First-principles data

MGGAC gives the point defect Pd_Sc^0 in Sc3Rh2PdGa3 (space group No. 157) (simulation box of 27 atoms) a density of states within about 0.4 eV of the Fermi level of 0.558 states/eV per atom. DFT (r2SCAN) gives the point defect Vac_Fe^0 in barium iron tantalate (space group No. 225) (simulation box of 40 atoms) (remark: not the ground state) a net spin moment of the cell of 14.07 μB and a largest spin moment on one atom of 3.754 μB. rev-vdW-DF2 gives TiAgAl2 (space group P4mm) a density of states within about 0.2 eV of the Fermi level of 0.530 states/eV per atom and a mean Fermi velocity of 3.862 10⁵ m/s. Stillinger-Weber (force field) gives Hg3Zn2Te5 (space group No. 44) a lowest optical phonon at the zone centre (negative if imaginary) of 33.59 cm⁻¹. DFT (r2SCAN) predicts that the point defect Vac_P^0 (site 2 of 4) in In3Al3P4As2 (space group No. 156) (simulation box of 36 atoms) (remark: doubtful: the moment doesn't fit the electron count, so bands are partly filled on this k-mesh) has a net spin moment of the cell of 0.875 μB and a largest spin moment on one atom of 0.117 μB. optB88-vdW predicts that the point defect Pb_Ga in LaYPd5Ga2 (space group No. 123) (sublattice concentration 1/8) has a density of states within about 0.4 eV of the Fermi level of 0.494 states/eV per atom. N12-SX predicts that LiHg2AlSe4 (space group I-4) has a calculated widest gap near the Fermi level of 1.937 eV and a calculated gap between filled and empty levels of 1.937 eV. DFT (r2SCAN) gives the point defect Sr_La in Ca2Mg3La (space group No. 123) (sublattice concentration 1/4) a substitution energy of 0.2 eV. MACE-MPA-0 (machine-learned potential) predicts that the point defect Al_Hg in HgZn2SSe2 (space group No. 156) (sublattice concentration 1/4) has a substitution energy of -1.5 eV. hybrid DFT (HSE06) gives the (101) surface of Sr3Ga2O6 (space group I4/mmm) (7.6 Å film) an electron affinity of 2.7 eV. HISS+SOC gives the point defect As_Bi in trirutile-type MgBi2O6 (25% As-doped) (remark: doubtful) a calculated widest gap near the Fermi level of 2.384 eV. Measurements on undoped MgBi2O6 (P42/mnm) find an optical gap of 1.8 eV (diffuse reflectance). DFT (LDA) gives Rb4IrO4 (space group No. 12) a largest spin moment on one atom of 1.526 μB.